Simulation summary

When Ti2AlGaO6 in R3 is calculated with SCAN (remark: doubtful: it includes the strain energy of another functional's geometry), the TiAlO$_{3}$–TiGaO$_{3}$ mixing energy (R3c endmembers as reference) is 2.377 meV atom⁻¹.